DFT results

La4Ni2Ru (I-42d) | r²SCAN+rVV10 | mean energy for a set of vacant lattice sites 0.50 eV
Ti6Re5Ir (Immm) | DFT-r2SCAN | mean energy for a set of vacant lattice sites 2.33 eV
Fe7Al12 (P-1) | DFT-r2SCAN | mean energy for a set of vacant lattice sites 1.19 eV
BaPt3Ga2 (P6/mmm) | DFT (LDA) | mean energy for a set of vacant lattice sites 1.19 eV
Th3Ni4Ge4 (Immm) | DFT-r2SCAN | mean energy for a set of vacant lattice sites 2.06 eV
LaPdZn11 (C2/m) | DFT-r2SCAN | mean energy for a set of vacant lattice sites 0.91 eV
Ca2IrSi (R3m) | DFT-r2SCAN | mean energy for a set of vacant lattice sites 1.79 eV
MnP-type IrSi | DFT-r2SCAN | mean energy for a set of vacant lattice sites 1.76 eV
C54 TiGe2 | DFT-r2SCAN | mean energy for a set of vacant lattice sites 1.66 eV
YPdAu2 (Pmmn) | DFT (LDA) | mean energy for a set of vacant lattice sites 1.38 eV
Sc6CoCu5 (Immm) | DFT-r2SCAN | mean energy for a set of vacant lattice sites 1.41 eV
Fe17Ni12 (I-43m) | DFT-r2SCAN | mean energy for a set of vacant lattice sites 1.35 eV
NpSi2 (I41/amd) | DFT-r2SCAN | mean energy for a set of vacant lattice sites 0.66 eV
Y5Si3 (P63/mcm) | r²SCAN+rVV10 | mean energy for a set of vacant lattice sites 1.93 eV
CeNi4Al (Cmmm) | DFT-r2SCAN | mean energy for a set of vacant lattice sites 1.54 eV
CoPd3 (Pm-3m) | DFT-r2SCAN | mean energy for a set of vacant lattice sites 1.15 eV
Mn2Pd3 (I4/mmm) | DFT-r2SCAN | mean energy for a set of vacant lattice sites 1.41 eV
Ni2Pt (I41/amd) | DFT-r2SCAN | mean energy for a set of vacant lattice sites 1.18 eV
Ti2GaN MAX phase | DFT-r2SCAN | mean energy for a set of vacant lattice sites 2.27 eV
W2Tc3Al (P4/mmm) | DFT-r2SCAN | mean energy for a set of vacant lattice sites 2.35 eV
LaMg4Cu2 (P42/mnm) | DFT-r2SCAN | mean energy for a set of vacant lattice sites 1.28 eV
Co2ZrAl (Fm-3m) | DFT-r2SCAN | mean energy for a set of vacant lattice sites 1.58 eV
Fe12GaSi3 (R-3m) | DFT-r2SCAN | mean energy for a set of vacant lattice sites 0.62 eV
Dy4Cd (I4/mmm) | DFT-PBEsol | mean energy for a set of vacant lattice sites 1.68 eV
D019 Mn3Ge | DFT-r2SCAN | mean energy for a set of vacant lattice sites 0.82 eV
Ca3YNi8 (R3m) | DFT-r2SCAN | mean energy for a set of vacant lattice sites 1.00 eV
MgNi3Si2 (P63/mmc) | DFT-r2SCAN | mean energy for a set of vacant lattice sites 0.97 eV
MoZn5 (Cmmm) | DFT-r2SCAN | mean energy for a set of vacant lattice sites 0.87 eV
ScMnAl4 (I4/mmm) | DFT-r2SCAN | mean energy for a set of vacant lattice sites 1.42 eV
FeNi12Ge3 (Im-3m) | DFT-r2SCAN | mean energy for a set of vacant lattice sites 1.33 eV
ThIrSn (P-62m) | DFT-r2SCAN | mean energy for a set of vacant lattice sites 1.60 eV
YNi3 (R-3m) | DFT-r2SCAN | mean energy for a set of vacant lattice sites 1.06 eV